Simulation summary

Calculations on NiPt2Fe [P4/mmm] with EAM (force field) (remark: doubtful: the cell and its end members may not have kept one structure) yield an energy of mixing ΔE_mix (reference states: Ni3Fe and Pt3Fe, both in space group Pm-3m) of -73.36 meV atom⁻¹.